Simulation summary

Al3SbAs2 (space group P3m1) was studied in PBEsol, where its volume equals 25.0 Å³/atom.
ScGaAl4N6 (space group Cm) was studied in PET-MAD-S 1.6 (machine-learned potential), where its volume equals 11.2 Å³/atom.
ZrGe2SiO8 (space group No. 5) (C2 order with 50% unlike pairs) was studied in SevenNet-0 (machine-learned potential), where its volume equals 18.4 Å³/atom.
Within SevenNet-l3i5+D3(BJ) (machine-learned potential), Ba3HfTi2O9 (space group No. 38) (-2.4% uniaxial strain along [001]) is found to have a volume of 13.5 Å³/atom.
Within PET-MAD-S 1.6 (machine-learned potential), beta-Ge3N4 (space group No. 176) is found to have a volume of 12.3 Å³/atom.
ordered InP0.875As0.125 (space group No. 146) was studied in GFN1-xTB (tight binding), where its volume equals 23.8 Å³/atom.
Within PET-OMat-S (machine-learned potential), CoNiSi4 (space group No. 166) is found to have a volume of 13.0 Å³/atom.
L10 CoNi was studied in PBEsol, where its volume equals 10.4 Å³/atom.